Task: estimate the r2SCAN, quasi-harmonic to first order result for calcium nickel oxide (CaNiO₂) [R3̄m, rhombohedral].
Answer: α_V/3 at 300 K (r2SCAN) 11.5 ppm/K, mean α_L (r²SCAN, 300–1000 K) 13.1 ppm/K, thermodynamic Gruneisen parameter γ_th at T = 300 K from the r2SCAN meta-GGA 1.70 and thermal pressure coefficient αK_T at 300 K calculated with r²SCAN 5.21 MPa/K

Task: estimate the r2SCAN, quasi-harmonic to first order result for Be₂SiO₄ [I4̄, tetragonal].
Answer: α_V/3 at 300 K (r2SCAN) 4.1 ppm/K, mean α_L (r²SCAN, 300–1000 K) 6.8 ppm/K, thermodynamic Gruneisen parameter γ_th at T = 300 K from the r2SCAN meta-GGA 0.73 and thermal pressure coefficient αK_T at 300 K calculated with r²SCAN 1.90 MPa/K
Experimentally, Be2SiO4 (phenacite, R-3) has a linear thermal expansion coefficient of 6.39 10⁻⁶/K and a Grüneisen parameter of 1.02 (high-temperature limit, thermal expansion).